Computed values

Calculations on a neutral Te vacancy (6-fold site) in a sheet of Sb2SSeTe (20-atom cell, chemical potentials of the pure elements) with MS2 (remark: doubtful: it includes the strain energy of another functional's geometry) yield a formation energy of 1.39 eV. With PBE, we obtain for a neutral Ga vacancy (3-fold site) in AuGa8Sb (C2) (30-atom cell, chemical potentials of the pure elements) a formation energy of 0.41 eV. Calculations on a neutral O vacancy (next to 1 Hf and 2 V) in Hf2TiVO8 (P2/m) (24-atom cell, from the pure elements) with PBE yield a formation energy of 4.04 eV. Calculations on a neutral Mg vacancy (site 3 of 4) in ordered Mg0.5Zn0.5O (P3m1) (48-atom cell, chemical potentials of the pure elements) with PBE (remark: doubtful: it includes the strain energy of another functional's geometry) yield a formation energy of 8.53 eV. With PBEsol, we obtain for a neutral Ni-on-Al antisite in RuNiAl2 (P4/mmm) (32-atom cell, chemical potentials of the pure elements) a formation energy of 1.73 eV. Calculations on a neutral N vacancy (next to 6 W) in W2MoN3 (P-6m2) (24-atom cell, chemical potentials of the pure elements) with r2SCAN yield a formation energy of 0.35 eV. Calculations on a neutral N vacancy (next to 4 Al) in ordered In0.2Ga0.4Al0.4N (Cm) (30-atom cell, chemical potentials of the pure elements) with PET-OMat-S (machine-learned potential) yield a formation energy of 4.41 eV. With r2SCAN, we obtain for the neutral Rh self-interstitial in fcc Rh (27-atom cell, chemical potentials of the pure elements) a formation energy of 7.90 eV. Calculations on a neutral N vacancy (site 4 of 6) in Ga5AlN6 (P3m1) (48-atom cell, chemical potentials of the pure elements) with MACE-MPA-0 (machine-learned potential) yield a formation energy of 3.47 eV. Calculations on a neutral Pt-on-Sc antisite in half-Heusler ScPtSb (24-atom cell, chemical potentials of the pure elements) with SevenNet-0 (machine-learned potential) yield a formation energy of 3.23 eV. Calculations on a neutral Pb vacancy (next to 4 Ge) in GePb2 (I-4m2) (30-atom cell, Pb-rich) with optB88-vdW (remark: doubtful: it includes the strain energy of another functional's geometry) yield a formation energy of 0.72 eV. With PET-OMat-S (machine-learned potential), we obtain for a neutral Cr-on-Mo antisite in MoCr2Si6 (C222) (36-atom cell, chemical potentials of the pure elements) a formation energy of 0.21 eV. Calculations on the neutral Si self-interstitial in SnPbSi2Ge4 (I-4) (32-atom cell, chemical potentials of the pure elements) with revTPSS (remark: doubtful: it includes the strain energy of another functional's geometry) yield a formation energy of 2.33 eV. Calculations on a neutral In vacancy (11-fold site) in RbAu4In6 (P-6m2) (33-atom cell, chemical potentials of the pure elements) with PET-OMAD-S (machine-learned potential) yield a formation energy of 1.09 eV. Calculations on the neutral Zn self-interstitial in ordered Cd0.5Zn0.5O (P3m1) (36-atom cell, chemical potentials of the pure elements) with PBE yield a formation energy of 1.18 eV. With PBEsol, we obtain for a neutral Si vacancy (site 1 of 6) in ordered Si0.5Ge0.5 (Cm) (supercell of 36 atoms, under silicon-rich conditions) a formation energy of 3.01 eV.